Computed values

formula	symmetry	system	theory	remark	closest Br-Co contact [Å]	closest Br-Al contact [Å]	Br–vacancy distance (vacancy on the nearest ideal Al site) [Å]
CoAl	Pm-3m	Br trapped at a vacancy of Al, Br next to 8 Co and 6 Al	r²SCAN	run without spin, though r2SCAN would give the crystal moments	2.47	2.89	0.00